U2Pd2Sn (space group P4/mbm), (100) surface, 7.4 Å film by GAM (remark: doubtful: it includes the strain energy of another functional's geometry) → surface energy 1.12 J/m²
Al$_4$Ga$_3$N$_7$ (space group R-3m, rhombohedral) by HSE06 → energy of formation -0.79 eV per atom
tetragonal Rh$_2$MnSb (100), 6.1 Å thick film by PBEsol → surface energy 1.69 J/m²
Co$_3$Ru$_3$WTi (space group P-4m2, tetragonal) by HSE06 → density of states within about 0.4 eV of the Fermi level 0.651 states/eV per atom
ordered Mg$_{0.5}$Zn$_{0.5}$Se (010) (space group Pmc2$_1$, orthorhombic), 14.2 Å thick film by HSEsol → ionization potential 6.51 eV
Al$_7$P$_2$As$_3$Sb$_2$ (space group R3m, rhombohedral), neutral P-on-Sb antisite (site 2 of 2), simulation box of 56 atoms by RS-DDH → theoretical widest gap near the Fermi level 1.055 eV, theoretical gap between filled and empty levels 1.055 eV
Bi$_4$Pb$_7$Se$_{13}$ (space group P-1, triclinic), neutral Se-site vacancy (site 7 of 7), 48-atom host supercell, chemical potentials taken from the elemental phases by PBEsol → defect formation energy 1.73 eV
GaCo$_2$Ir (110) (space group F-43m, cubic), 8.2 Å thick film by r2SCAN → mean distance to the nearest neighbour 2.489 Å, distance between the film's outermost nuclei 6.599 Å, shortest distance between two atoms 2.447 Å
ordered Zn$_{0.5}$Cd$_{0.5}$Te (space group P3m1, trigonal), In dopant on a Cd site (site 2 of 3), doped with 16.7% indium by HSEsol (remark: doubtful: the moment doesn't fit the electron count, so bands are partly filled on this k-mesh) → net spin moment of the cell 0.556 μB, largest spin moment on one atom 0.138 μB
KSe (space group P-62m), neutral K vacancy (site 1 of 2), 36-atom cell by HSE06 → theoretical widest gap near the Fermi level 1.445 eV, theoretical gap between filled and empty levels 0.000 eV, largest spin moment on one atom 0.114 μB
AgBiSTe (space group P4/nmm), (100) surface, 9.4 Å film by r2SCAN → ionization potential 5.39 eV
SrLa3Ag2Zn2 (space group Cm) by PET-MAD-S 1.6 (machine-learned potential) (remark: doubtful: the cell and its end members may not have kept one structure) → energy of mixing from Sr2AgZn and La2AgZn in the Amm2 structure 4.583 meV/atom
AlCo$_3$Y$_2$Ge$_4$ (space group P-4m2, tetragonal), neutral Y-site vacancy, simulation box of 30 atoms by r2SCAN → density of states within about 0.4 eV of the Fermi level 0.599 states/eV per atom, spin polarisation near the Fermi level -16.79 %, net spin moment of the cell 3.865 μB, largest spin moment on one atom 1.336 μB
Y3Au2Al (space group P4/mmm), neutral B interstitial, 24-atom cell by WC → density of states within about 0.4 eV of the Fermi level 0.600 states/eV per atom
ZnIr$_2$Cr (110) (space group P4/mmm, tetragonal), 5.8 Å thick film by PBEsol (remark: doubtful) → net moment 0.21 μB per atom
InGa3AlP5 (space group Imm2), (100) surface, 5.9 Å film by r2SCAN → electron affinity 4.96 eV
HfNbCN (space group P3m1), (11-20) surface, 4.7 Å film by HSE06 (remark: doubtful: it includes the strain energy of another functional's geometry) → surface energy 3.10 J/m²
GaCl (space group C2/m, monoclinic), atomically thin sheet, number of layers: 2 by r²SCAN+D4 → hole mass (harmonic mean over directions) 0.115 m_e
chalcopyrite AgGaS2 (space group I-42d), Ge substituting for Ag, 1 in 8 by HSE06 → theoretical widest gap near the Fermi level 1.535 eV, theoretical gap between filled and empty levels 0.000 eV [measured: undoped AgGaS2 (chalcopyrite, I-42d): band gap = 2.6 eV (direct, approximate)]
LaCuGa (space group P-62m) by HSE06 → density of states within about 0.2 eV of the Fermi level 0.510 states/eV per atom
InPd$_2$Zr$_3$ (space group P4/mmm, tetragonal) by r2SCAN → density of states within about 0.4 eV of the Fermi level 0.858 states/eV per atom
ThLi$_2$K$_2$S$_4$ (space group C2/m, monoclinic) by PBEsol → lowest optical phonon at the zone centre (negative if imaginary) 70.65 cm⁻¹
Ni$_7$V$_6$ (space group R-3m, rhombohedral), neutral Ni-site vacancy (6-fold site), simulation box of 52 atoms by r2SCAN → density of states within about 0.4 eV of the Fermi level 1.033 states/eV per atom, largest spin moment on one atom 1.635 μB
Bi$_2$SbAs$_5$Te$_6$ (space group Pm, monoclinic) by r2SCAN → mean distance from Bi to its 3 nearest neighbours 2.951 Å, mean distance from Sb to its 3 nearest neighbours 2.745 Å
GeSi$_8$C (space group Imm2, orthorhombic), neutral Si-site vacancy (site 2 of 8), simulation box of 50 atoms by r2SCAN → density of states within about 0.4 eV of the Fermi level 0.043 states/eV per atom
Rb$_4$FrH$_5$ (100) (space group Immm, orthorhombic), 8.5 Å thick film by HSE06 → theoretical smallest direct gap 3.184 eV
Zn$_4$Cr, (110)-oriented slab, thickness ≈ 13 Å, indexed as {210} in the underlying cubic cell, Ag substituted for the outermost Zn by PBEsol → mean distance to the nearest neighbour 2.633 Å, height between the outermost atoms 11.78 Å, distance from a replaced site to the nearest atom of the rest of the film 2.640 Å
Ga$_3$Ti$_2$ (110) (space group P4/m, tetragonal), 17.6 Å thick film by r2SCAN → work function 3.74 eV
ScCoCuSn (space group F-43m), Au substituting for Cu, 1 in 8 by HSE06 → substitution energy -0.04 eV
MoRu5Co (space group P3m1), Cu substituting for Ru (site 4 of 10), 3.33% Cu by HSE06 (remark: doubtful: the cells may be in different spin or electronic states, so their differences needn't come from the stated change) → spin polarisation near the Fermi level -2.71 %, net spin moment of the cell 12.48 μB
Ag$_2$Pd$_5$Nb (space group Fmmm, orthorhombic) by PBEsol → volume 15.3 Å³ per atom
SrMg2Rh (space group R3m), neutral Rh vacancy, 32-atom cell by r2SCAN → mean outward shift of the defect site's first shell of neighbours 0.141 Å, largest shift of a host atom 0.658 Å